Crystal	Functional	Energy change in the hop [eV]	Migration barrier [eV]
O diffusion along the Si³⁺-Si³⁺-O path at the Si(001)/SiO<sub>2</sub> interface under -5.0% strain (model B, entry 1, Si-Si distance 2.26 Å, Si-O-Si angle 123°)	r2SCAN (CP2K, on a learned potential's structure)	6.40	6.91
S hopping along Si³⁺-O-Si⁴⁺ at a Si(110)/SiO2 interface, model C (across 12: Si-O-Si 136°) at -0.1% strain	r2SCAN (CP2K, relaxed)	-0.149	0.872
O migrating along Ge-CH<sub>2</sub>-Si⁴⁺ (Ge substituting for Si⁴⁺ and CH<sub>2</sub> for O) in amorphous SiO<sub>2</sub> containing an oxygen vacancy (across 39, Si-O-Si bond angle 148°)	PET-MAD (a learned potential)	-0.800	1.22
Ge migration along the Si⁰–Si²⁺–O path at the Si(001)/SiO<sub>2</sub> interface under -2.0% strain (model A, entry 3, Si–Si distance 2.40 Å, Si–O–Si angle 126°)	PET-MAD (a learned potential)	-0.324	0.0912
C atom moving along O-Si⁴⁺-O around site no. 31 (Si-O-Si bridges of 161° and 148°) at the interface between Si(001) and SiO<sub>2</sub> in structural model A under a strain of -2.5%	PET-MAD (a learned potential)	-0.298	1.69
Li hopping along O-Si⁴⁺-O at a Si(001)/SiO2 interface, model B (around 30: Si-O-Si 153° and 157°) with charge +1	PET-MAD (a learned potential)	-0.214	0.31
B diffusion (q = +1) via O-Si⁴⁺-O around site 30 in thick, rough SiO<sub>2</sub>/Si(001) interface model C (Si-O-Si bond angles of 143° and 137°)	PET-MAD (a learned potential)	0.164	1.89
Si hopping along O-Si⁴⁺-O in amorphous SiO2, model G (around 77: Si-O-Si 133° and 142°)	PET-MAD (a learned potential)	0.437	1.54
gallium jump along Ge-O-Si(IV), with Ge replacing Si(III), across the 159° Si-O-Si linkage no. 40 in model A of the Si(111)–SiO<sub>2</sub> interface	PET-MAD (a learned potential)	1.10	1.22
As jump along Si(0)-Si(II)-O in model B of the Si(001)–SiO<sub>2</sub> interface strained by -1.2% (entry no. 21, Si-Si distance 2.35 Å, Si-O-Si angle 142°)	PET-MAD (a learned potential)	1.22	2.28